Calculated properties

Calculations on a substitutional Au dopant in silicon-I with HSE06 yield a distance from the Au atom to its nearest neighbour, Si (charge +1) of 2.39 Å, a displacement of the Au atom from the lattice site (charge +1) of 0.18 Å, a distance from the Au atom to its nearest neighbour, Si (charge 0) of 2.38 Å, a displacement of the Au atom from the lattice site (charge 0) of 0.16 Å, a distance from the Au atom to its nearest neighbour, Si (charge -1) of 2.37 Å and a displacement of the Au atom from the lattice site (charge -1) of 0.11 Å.